GaN(10-10), with one OH on each top Ga and one H on each top N, Hf atom (in C8H25HfN4; bonded to 4 N, and to 2 O of the surface) of reacted Hf(NMe2)4 (split into C6H18HfN3 (on O) and C2H7N (with H from the slab, with no bond to the surface)), coverage 1.01 per nm²; r²SCAN+rVV10 (remark: other products may be lower); distance from Hf to its nearest bonded N neighbour 2.06 Å; length of the longest hafnium–nitrogen bond 2.60 Å; shortest Hf–O_surf bond distance 2.02 Å; maximum Hf–O bond distance to the substrate 2.39 Å; height above the topmost non-hydrogen atom of the adsorbate-free surface 1.6 Å